DFT results

crystal  space group  functional  density ρ [g cm⁻³]  decomposition energy ΔE<sub>d</sub> (compound minus competing phases) [meV/atom]  energy of cohesion [eV per atom]  DOS at the Fermi level [per eV per atom]
Au<sub>3</sub>Tl<sub>2</sub>Te<sub>2</sub>  #166  r2SCAN+rVV10  10.97  51  3.15  0.22
YNiPb  #62  r2SCAN meta-GGA  9.31  -4  4.37  0.49